Computed values

According to harmonic transition-state theory on r2SCAN+rVV10//rev-vdW-DF2, adsorbed HI + adsorbed Cl → adsorbed HCl + adsorbed I over Mo(110) (remark: the same calculation in rev-vdW-DF2 missed its lab check on barriers) has a log10 of the forward rate constant in s⁻¹ (200 °C, per site at unit coverages) of 10.8, a log10 of the forward rate constant in s⁻¹ (300 °C, per site at unit coverages) of 11.2, a log10 of the forward rate constant in s⁻¹ (400 °C, per site at unit coverages) of 11.4 and a log10 of the backward rate constant in s⁻¹ (300 °C, per site at unit coverages) of 10.3.
At the harmonic transition-state theory on optB88-vdW//rev-vdW-DF2 level, the elementary step CH3* + O* → CH2* + OH* on Ru(10-15) (remark: the same calculation in rev-vdW-DF2 missed its lab check on barriers) shows a log10 of the forward rate constant in s⁻¹ (200 °C, per site at unit coverages) of -2.4, a log10 of the forward rate constant in s⁻¹ (300 °C, per site at unit coverages) of 0.2, a log10 of the forward rate constant in s⁻¹ (400 °C, per site at unit coverages) of 2.0 and a log10 of the backward rate constant in s⁻¹ (300 °C, per site at unit coverages) of 3.3.